With PBE+D3(BJ), we obtain for a neutral In-on-Ga antisite in InGaNAs in P3m1 (36-atom cell, from the pure elements) an E_f of -0.20 eV.
Calculations on a neutral Al-on-Pt antisite in RhPtAl2 in P4/mmm (under -2.25% of biaxial strain in the (001) plane, 32-atom cell, from the pure elements) with GGA-PBEsol yield an E_f of 1.60 eV.